Calculated properties

Compound	Case	Method	Remark	Proportion of the band due to the named motion [%]
(101) surface of α-cristobalite SiO2 with 4.9 Q³ silanols/nm²	band of the bend of OH bonded to Si (mixed with the Si-O stretch of OH bonded to Si; motion of the slab's own bonds; the lower in wavenumber of 2 such; one mode per cell) at the reacting site after the step O-Ru(C5H5)* + H2O → O-Ru(OH)* + CpH (earlier: RuCp2 binds at O-H and loses Cp as CpH), slab model with a cell area of 1.6 nm²	r2SCAN+rVV10	the product may have lower forms	55